Calculated properties

With r2SCAN, with a whole hole, we obtain for Ti$_{2}$Co$_{3}$RhIn$_{2}$ [#129] (element: Co, hole: whole) a cross-section σ at the first cobalt K-edge NEXAFS peak with a full 1s hole of 0.033 Mb.